DFT results

With DD-RSH-CAM, we obtain for H on O's site in HfO2 (Pca21) (on the 4a site with 4 Hf + 3 O neighbours at a mean 2.33 Å) (remark: the carriers may be the host's own; this method missed its lab check) a trap level Et − Ev (+/-) of 5.66 eV and a trap depth Ec − Et (+/-) of 1.44 eV.
Calculations on Mn at the C position in 4H-silicon carbide (site 2a, first coordination shell 4 × Si, average site–Si distance 1.89 Å) with DD-RSH-CAM (remark: less sure for a partly filled d or f shell; a charge may not be stable; this method missed its lab check) yield a trap level Et − Ev (0/-) of 3.33 eV and a trap depth Ec − Et (0/-) of 0.01 eV.
With DD-r2SCAN, we obtain for the H–H complex (H_{i}–H_{i}) in sinoite (disilicon dinitride oxide) (lowest-energy structure taken separately for each charge) (remark: the pair may not be bound; not checked against measurements) a trap level Et − Ev (2+/0) of 2.56 eV, a pressure dependence of the (+2/0) level above EV, d(ET − EV)/dP of 35 meV/GPa and a pressure coefficient of the (+2/0) transition level relative to the conduction band, as depth below the CBM of 28 meV/GPa.
Calculations on interstitial C inside the layer in free-standing monolayer 2H-WSe2 with dielectric-dependent range-separated hybrid r2SCAN (remark: the same atoms are lower as another defect; such values missed their lab check) yield a trap level Et − Ev (+/0) of 0.22 eV, a trap depth Ec − Et (+/0) of 2.36 eV and a vacuum-referenced (+1/0) charge transition level of -5.55 eV.
Calculations on an In-vacancy complex (V_{Si}–In_{Si}) in diamond cubic silicon (Fd-3m) (spin magnetic moments of 0 and 1 μB in charge states +1 and 0, respectively) with DD-r2SCAN (remark: it has rearranged away from the named sites) yield a trap level Et − Ev (+/0) of 0.34 eV and a trap depth Ec − Et (+/0) of 0.80 eV.
With r2SCAN+rVV10 + spin-orbit coupling, we obtain for Zr on Mo's site beside an adatom of H in free-standing monolayer 2H-MoS2 (remark: the same atoms are lower as another defect; such values missed their lab check) a trap level Et − Ev (+/0) of -0.23 eV, a trap depth Ec − Et (+/0) of 1.96 eV, a vacuum-referenced (+1/0) charge transition level of -6.35 eV, a trap level Et − Ev (0/-) of 0.67 eV, a trap depth Ec − Et (0/-) of 1.06 eV and a vacuum-referenced (0/-1) charge transition level of -5.45 eV.
With r2SCAN with HSE06 band edges, we obtain for interstitial C in ScAl7N8 (Cm) (an ordered alloy) (remark: a lower state may be missing; an unsure finite-size correction; the host's gap may be too narrow) a trap level Et − Ev (4+/3+) of 1.03 eV, a trap depth Ec − Et (4+/3+) of 4.32 eV, a trap level Et − Ev (3+/2+) of 1.42 eV and a trap depth Ec − Et (3+/2+) of 3.92 eV.
Calculations on Cl at an interstitial site in monoclinic arsenic triselenide with DD-RSH-CAM (remark: a lower state may be missing; this method missed its lab check) yield a trap level Et − Ev (+/-) of 0.91 eV and a trap depth Ec − Et (+/-) of 1.28 eV.